{"compound": "CsFe2SiAs", "space_group": "I4mm", "system": "spins alternating (001) planes", "method": "optB88-vdW", "net spin moment [Bohr magnetons per atom]": 0.00}
{"compound": "SnO", "system": "sheet", "method": "DFT (PBEsol)", "ionisation energy [eV]": 5.46}
{"compound": "ordered Hf0.5Ti0.5O2", "space_group": "Cm", "system": "+1% biaxial strain in the (010) plane", "method": "DFT (PBE)", "remark": "doubtful", "reciprocal of the direction-averaged inverse hole effective mass [m_e]": 5.866}
{"compound": "scandium tantalum oxide (ScTaO4)", "space_group": "P2_1", "method": "DFT (PBEsol)", "lowest zone-center optical phonon frequency (negative if imaginary) [cm-1]": 120.8}
{"compound": "MoSeTe", "space_group": "P-3m1", "system": "-1.2% biaxial strain in the (0001) plane", "method": "DFT-LDA", "elastic strain energy [meV atom⁻¹]": 4.266, "mean in-plane stress (negative in compression) [GPa]": -2.496}
{"compound": "HfZrVRe3 intermetallic", "space_group": "P6_3mc", "system": "+3% biaxial strain in the (0001) plane", "method": "LAK", "mean density of states in a window of roughly ±0.4 eV centred on EF [states/eV per atom]": 0.638}
{"compound": "indium sulfide (InS)", "space_group": "P6_3/mmc", "method": "PBE+D3(BJ)", "lowest zone-center optical phonon frequency (negative if imaginary) [cm-1]": 24.85}
{"compound": "MoSSe", "system": "two-dimensional crystal", "method": "PBE0@PBE", "remark": "doubtful", "ionisation energy [eV]": 6.57}